Computed values

SrLa2Sc2O7 (space group I4/mmm)
functional: HSE
calculated band gap: 4.98 eV

ordered Ba0.875Sr0.125O2 (space group I-42m)
functional: PBE0
calculated band gap: 4.63 eV